crystal; system; functional; remark; change in atomic-sphere s occupancy Δn_s (same atom, with the defect minus without)
amorphous 2:1:3 indium-gallium-zinc oxide; "In atom (with a share of the trapped electrons; neighbours O at 2.06, 2.09, 2.14 and 2.24 Å; nearest metal Zn at 3.13 Å; 2.09 Å from the defect) at an O vacancy (charge 0; the missing O was bonded to 3 In and 1 Zn; nearest metals Zn at 1.9 Å, In at 1.9 Å, In at 2.1 Å, In at 2.3 Å and Ga at 3.3 Å)"; DFT (r2SCAN); a learned potential made the glass; 0.06
a-Ga2O3; "Ga atom (with a share of the trapped electrons; neighbours O at 1.90, 1.93 and 1.97 Å; nearest metal Ga at 2.50 Å; 1.87 Å from the defect) at an O vacancy holding one H (charge -1; as H on metal; the missing O was bonded to 3 Ga; nearest metals Ga at 1.7 Å, Ga at 1.9 Å, Ga at 2.1 Å, Ga at 3.1 Å and Ga at 3.3 Å)"; DFT (r2SCAN); "a learned potential made the glass; metals trap two of the electrons; includes a lasting rearrangement of the glass"; 0.12
amorphous indium gallium oxide with an atomic In:Ga ratio of 1:2; "In atom (with a share of the trapped electrons; neighbours O at 2.09, 2.14 and 2.22 Å; nearest metal In at 2.83 Å; 1.82 Å from the defect) at an O vacancy holding one H (charge -1; as H on metal; the missing O was bonded to 2 In and 2 Ga; nearest metals In at 1.8 Å, Ga at 2.0 Å, In at 2.1 Å, Ga at 2.5 Å and Ga at 3.7 Å)"; DFT (r2SCAN); "a learned potential made the glass; metals trap two of the electrons, and in HSE06 such forms are almost never as stable as charge +1"; 0.17
amorphous 4:1:1 indium-gallium-zinc oxide; "Zn atom (with a share of the trapped electrons; neighbours O at 1.90, 2.03 and 2.15 Å; nearest metal Ga at 2.41 Å; 1.73 Å from the defect) at an O vacancy (charge 0; the missing O was bonded to 2 In, 1 Ga and 1 Zn; nearest metals Zn at 1.7 Å, Ga at 2.0 Å, In at 2.4 Å, In at 2.6 Å and Ga at 3.2 Å)"; DFT (r2SCAN); a learned potential made the glass; 0.06
amorphous 1:2:1 indium-gallium-zinc oxide; "Ga atom (with a share of the trapped electrons; neighbours O at 1.94, 2.01 and 2.07 Å; nearest metal Zn at 2.46 Å; 1.85 Å from the defect) at an O vacancy holding one H (charge -1; as H on metal; the missing O was bonded to 1 In, 1 Ga and 1 Zn; nearest metals Zn at 1.7 Å, Ga at 1.9 Å, In at 2.6 Å, Ga at 3.0 Å and Ga at 3.4 Å)"; DFT (r2SCAN); "a learned potential made the glass; it may ionize in a larger cell; metals trap two of the electrons, and in HSE06 such forms are almost never as stable as charge +1"; 0.24
amorphous gallium zinc oxide with an atomic Ga:Zn ratio of 2:1; "Ga atom (with a share of the trapped electrons; neighbours O at 1.84, 1.86 and 2.03 Å; nearest metal Ga at 2.37 Å; 1.58 Å from the defect) at an O vacancy (charge 0; the missing O was bonded to 3 Ga; nearest metals Ga at 1.6 Å, Ga at 1.7 Å, Zn at 3.4 Å, Zn at 3.4 Å and Ga at 3.5 Å)"; DFT (r2SCAN); "a learned potential made the glass; includes a lasting rearrangement of the glass"; 0.11
amorphous indium gallium oxide with an atomic In:Ga ratio of 1:1; "In atom (with a share of the trapped electrons; neighbours O at 2.07, 2.14, 2.15 and 2.61 Å; nearest metal Ga at 2.65 Å; 1.69 Å from the defect) at an O vacancy with one H 3.2 Å away (charge -1; as H on metal; the missing O was bonded to 1 In and 2 Ga; the metals nearest to the vacant site are In at 1.7 Å, Ga at 1.7 Å, Ga at 2.2 Å, Ga at 2.6 Å and Ga at 3.5 Å)"; DFT (r2SCAN); "a learned potential made the glass; metals trap two of the electrons, and in HSE06 such forms are almost never as stable as charge +1; includes a lasting rearrangement of the glass"; 0.08
amorphous gallium zinc oxide with an atomic Ga:Zn ratio of 5:1; "Ga atom (with a share of the trapped electrons; neighbours O at 1.90, 1.91, 2.13 and 2.14 Å; nearest metal Ga at 2.38 Å; 4.44 Å from the defect) at interstitial H (charge -1; as a hydroxyl; nearest metals Ga at 2.3 Å, Ga at 2.4 Å, Ga at 2.6 Å, Ga at 2.7 Å and Zn at 3.1 Å)"; DFT (r2SCAN); "a learned potential made the glass; metals trap two of the electrons"; 0.08